Simulation summary

Crystal & Symmetry & Functional & Magnetisation μ$_{0M}$ [T] & Spin polarisation P(E$_{F}$) [%] \\
\hline
Ni$_{5}$RuPt$_{4}$ & P4/mmm & DFT (r2SCAN) & 0.33 & -45 \\